Calculated properties

Crystal; System; Theory; Remark; ¹³⁹La isotropic hyperfine coupling constant [MHz]; b(¹³⁹La) (A∥ = a_iso + 2b) [MHz]
hexagonal La2O3; Y(La), charge -1, spin 1/2, about Cs symmetry, nucleus: La with 7 O at 2.37 to 2.86 Å, with the most spin; r²SCAN on HSE06 geometries; "hardly checked against measurements for such a metal; the defect's images may have set the spin's place; the orbital term is left out, and may be large; the isotropic part lacks core polarization"; -4.30; 4.73